Formula & Space group & Case & Functional & Remark & Result \\
\hline
unimolecular decomposition of RuOBr4(g) to RuOBr3(g) and Br(g) & - & - & B2GP-PLYP-D3(BJ)//ωB97X-D3(BJ) & not checked against measurements & bond dissociation energy at 0 K 1.56 eV \\
aqueous-phase rupture of the Sn–O linkage by H3PO4 in a tin-oxo photoresist modeled as the cluster Sn(CH3)(OH)2-OSn(OH)2CH3 & - & microsolvated by 3 extra waters, 1 mol/L etchant, metal binds the entering ligand first & LC-ωPBE-D3(BJ)/SMD//B3LYP-D4 & this method missed its lab check; the change with temperature is unreliable; the metal has fewer neighbors than in many solids, so may react far more easily than its film; the metal may hold too few waters; ωB97M-V's barriers on metals are below measured ones; forms with a further bridge, which can be much lower, were left out & log10 of the Eyring rate per bond in s⁻¹ (80 °C, 1 mol/L of etchant) 8.8; log10 of the Eyring rate per bond in s⁻¹ (160 °C, 1 mol/L of etchant) 9.4 \\
reaction between adsorbed CH and one oxygen adatom giving adsorbed OH and a carbon adatom on the (211) face of iridium & - & - & rev-vdW-DF2 & - & C-H distance in the transition state (breaking bond) 1.44 Å; H-O distance in the transition state (forming bond) 1.15 Å; magnitude of the transition state's imaginary frequency (rigid slab) 1104 cm-1; net Bader charge on the adsorbate in the transition state -0.92 e; zero-point correction to the forward barrier -0.11 eV \\
amorphous In-Ga-Zn oxide (In:Ga:Zn = 1:1:4) & - & Zn atom (bonded to 4 O at 1.94 to 2.13 Å), defect-free, quenched sample 1 & LAK on r2SCAN geometries & such values missed their lab check; a learned potential made the glass & quadrupole coupling C_Q of ⁶⁷Zn 18.2 MHz \\
gas-phase DEA reaction OsBr4 + e⁻ → OsBr3⁻ + Br & - & - & ωB97M-V//ωB97X-D3(BJ) & not checked against measurements; a ground state's spin is unsure & thermochemical threshold energy at 0 K -0.88 eV \\
α-cristobalite SiO2(101) with 4.9 single silanols per nm² & - & band of the Si-O stretch of OH bonded to Si (mixed with the motion of the slab's own bonds; one mode per cell) at the reacting site before the step O-HfCl3* + H2O → O-HfCl2(OH)* + HCl (earlier: HfCl4 binds at O-H and loses Cl as HCl), 1.6 nm² cell & rev-vdW-DF2 & - & mean length of the stretching bonds 1.647 Å \\
La–Ti co-doped polar o-phase Hf0.5Zr0.5O2 (Pca2_1) with La on 6.25% and Ti on 3.12% of cation sites, compensated by vacancies on 1.56% of O sites & - & fully relaxed Zr15Hf14La2TiO63 supercell, one special quasi-random structure & r2SCAN+rVV10 & - & effective coordination number of Ti 5.7; mean bond length of Ti 2.013 Å; effective coordination number of O 3.3; mean bond length of O 2.135 Å \\
gaseous CHClBr2 & - & name: dibromochloromethane & ωB97M-V without VV10//ωB97X-D3(BJ) & - & dipole moment 0.91 D; mean static electronic polarizability 10.6 Å³ \\
a-InZnO (In:Zn = 1:3) & - & O atom (neighbours Zn at 1.98 Å (which has 4 O), Zn at 2.09 Å (4 O), In at 2.13 Å (5 O), In at 2.14 Å (5 O)), sample from quench run 3, no defects, structurally rearranged to lower energy, line broadening of 1 eV, absolute energy scale set by the measured peak of ZnO & r2SCAN with a full core hole & such values missed their lab check; a learned potential made the glass & onset of the O K-edge absorption (where the cross-section reaches 0.25 Mb) 531.68 eV; centroid of the O K-edge absorption (over 528 to 548 eV) 538.52 eV; peak energy of the O K-edge absorption (1st of 3 peaks) 533.2 eV; peak energy of the O K-edge absorption (2nd of 3 peaks) 535.1 eV; peak energy of the O K-edge absorption (3rd of 3 peaks) 537.5 eV \\
*Si(CH3)(OC(CH3)(CHC(CH3)(O))) → *SiOC(CH3)(CHC(CH3)(O)) + *CH3 step on molybdenum (110) & - & - & harmonic transition-state theory on optB88-vdW//rev-vdW-DF2 & the same calculation in rev-vdW-DF2 missed its lab check on barriers & log10 of the forward rate constant in s⁻¹ (200 °C) 0.3; log10 of the forward rate constant in s⁻¹ (300 °C) 2.5; log10 of the forward rate constant in s⁻¹ (400 °C) 4.0; log10 of the backward rate constant in s⁻¹ (300 °C, per site at unit coverages) 5.0 \\
Y in place of Hf at the 180° domain wall on (010) in polar orthorhombic (Pca21) Hf0.5Zr0.5O2 & - & with the tetragonal pattern kept and the polar layers in register, cations ordered in planes that alternate along c, at -2% biaxial strain across the polar axis, charge -1, defect at (0, 0, 0) of the non-polar parent's cell, one defect per 53 Å² of wall & r2SCAN+rVV10 & not checked against measurements; the periodic cell distorts the wall's potential step; uncorrected for its images' field, which can attract the wall & size of its energy difference between the two domains 0.019 eV \\
wurtzite-structure AlN containing 8.33 at.% calcium and 4.17 at.% vanadium relative to total cations & - & fully relaxed Al42Ca4V2N48 supercell, one special quasi-random structure & HSE06 hybrid DFT & the same calculation in r2SCAN+rVV10 missed its lab check & optical permittivity perpendicular to c 4.45; optical permittivity along c 4.64 \\
single gas-phase pair of neutral He and Au atoms & - & lowest electronic state found, unrestricted calculation & scalar-relativistic r2SCAN & - & net number of unpaired spins (0.35 Å apart) 1; net number of unpaired spins (0.4 Å apart) 1; net number of unpaired spins (0.45 Å apart) 1; net number of unpaired spins (0.5 Å apart) 1; net number of unpaired spins (0.6 Å apart) 1; net number of unpaired spins (0.7 Å apart) 1 \\
GaInO4Zn & P2/m & Re atom occupying a Ga lattice site, Ga and Zn ordered in rows, charge +3, spin 1/2, about Cs symmetry, nucleus: O with 1 Re at 1.87 Å and 3 In at 2.34 to 2.38 Å, 1.87 Å from the atom with the most spin & DD-PBE0 on HSE06 geometries & - & isotropic ¹⁷O hyperfine coupling a -4.77 MHz; axial ¹⁷O hyperfine coupling b (A∥ = a + 2b) -15.5 MHz; quadrupole coupling eQVzz/h of ¹⁷O 2.60 MHz; net spin on the atom (in its Voronoi cell) 0.082 electrons \\
amorphous multicomponent oxide with In, Ga and Zn cations in a mole ratio of 5:1:6 & - & O atom (bonded to 2 In and 1 Zn at 1.89 to 2.03 Å), defect-free, melt-quenched sample 3 & HSE06 on r2SCAN geometries & such values missed their lab check; a learned potential made the glass & quadrupole coupling C_Q of ¹⁷O 5.68 MHz \\
aqueous oxidation of the Si-H bond of Si(SiH3)3-H (a cluster model of silicon) by H2O2 with HCl & - & 1 mol dm⁻³ preassociated etchant, 3 further water molecules treated explicitly, oxidation in one elementary step & PBE0-D3(BJ)/SMD//B3LYP-D4 & this method missed its lab check & Gibbs energy of the reactant complex relative to the separated reactants (25 °C) 30.3 kJ/mol; Gibbs energy of the transition state relative to the separated reactants (Si-O forms, H-O forms, Si-H breaks, O-O breaks and H transfer, 25 °C) 117.2 kJ/mol; Gibbs energy of the product complex relative to the separated reactants (25 °C) -390.5 kJ/mol \\
gas-phase DI process e⁻ + PH(NH2) → 2e⁻ + PH⁺ + NH2 & - & - & ωB97M-V//ωB97X-D3(BJ) & not checked against measurements; a structure keeps a stray imaginary mode & thermochemical threshold energy at 0 K 13.35 eV \\
AlN2Ti & I41/amd & Li atom occupying an Al lattice site, atomically ordered alloy & r2SCAN meta-GGA & - & Bader charge of Li 0.88 e; magnetic moment of Li 0.0 μB; relaxation volume -0.3 Å³; shortest Li-N distance 2.08 Å \\
perovskite SrTiO3 with 1 Bi for Sr and 1 Na for Sr in 4 formula units & - & lowest arrangement found, stress-free, space group Pm & DD-PBE0 on r2SCAN+rVV10 geometries & not checked against measurements & computed band gap 3.84 eV \\
Sn & I41/amd & slip by 1/2[1-11] on (011) & r2SCAN meta-GGA & not checked against measurements & unstable stacking fault energy (relaxed only along the normal) 336 mJ/m²; fraction of the slip at the energy's maximum (relaxed only along the normal) 0.52; greatest restoring stress (relaxed only along the normal) 2.91 GPa \\
gas-phase reaction SiMe3Cl + HF → SiMe3F + HCl & - & - & ωB97M(2)//PBE0-D3(BJ) & not checked against measurements; the barrier from the reactants' complex may be much higher & activation enthalpy at 298 K (one step, from separated reactants) 114.5 kJ/mol \\
PtAl & P213 & free-standing 0.61 nm diameter [110] nanowire, 14 atoms per repeat, as Al7Pt7, 300 K, current along the wire & r2SCAN meta-GGA & not checked against measurements; partly reconstructed from the ideal cut & ballistic conductance 2.36 G₀; ballistic conductance per cross-sectional area 0.621 ×10¹⁵ S/m²; ratio to the bulk's ballistic conductance per area 3.17; ratio to the bulk's conductivity (at the same constant relaxation time) 2.87 \\
Si-terminated TaSi2(10-12) with an adlayer of (CH3)3CN & - & surface cell area 2.04 nm² & rev-vdW-DF2 & the surface itself rearranges; a forced packing, past saturation & work function (4.4 per nm²) 3.53 eV; mean Bader charge per adsorbate (4.4 per nm²) -1.27 e \\
1L α-In2Se3 & - & at +1% biaxial strain, in a form with sixfold metals and the middle anion centred (AbCaB), on the polar form's lattice & r2SCAN+rVV10 & not checked against measurements & energy relative to the polar form 128.95 meV per 5-atom cell \\